Computed values

compound	space group	theory	remark	ΔHf [eV per atom]
GaZn2Y3	P4/mmm	r2SCAN+D3(BJ)-ATM	-	-0.5
MgZnAl	F-43m	PBEsol	-	0.0
Ti3ScN4	Cmmm	PBEsol	-	-2.0
ZnCd2Se3	Cc	PET-OMat-S+D3(BJ) (machine-learned potential)	-	-0.6
Zr2V	P6/mmm	HSE06	-	0.1
Ga3InP2As2	Pm	LAK	doubtful: it includes the strain energy of another functional's geometry	-0.5
RuNiIr	I4mm	TM	-	0.1
CdPtV6	Pm-3	HSE06	doubtful: it includes the strain energy of another functional's geometry	-0.1
PtK2O2	Cmc21	SevenNet-0 (machine-learned potential)	-	-1.1
CdSbI	P21/m	HSE06+D3(BJ)	-	-0.4
W3Ti	P2/m	MACE-MPA-0 (machine-learned potential)	-	-0.1
ZnSr2O3	Immm	RPA@r2SCAN	-	-2.4
AuPd2V	P4/mmm	rev-vdW-DF2	-	-0.2
Sc2As	P4/nmm	MACE-MPA-0 (machine-learned potential)	-	-1.0
Pd2Pt8WCr	Fmmm	LDA	doubtful: it includes the strain energy of another functional's geometry	-0.1
NaTaN2	R-3m	PBEsol	-	-1.0